First-principles data

AuLuGe in P63mc, +1% uniaxial strain along [1-100] / DFT (r2SCAN) (remark: doubtful: the average over energy may be far from the value at the Fermi level itself, and can even change the other way) / electronic density of states near the Fermi level (within about 0.2 eV): 0.175 states/eV per atom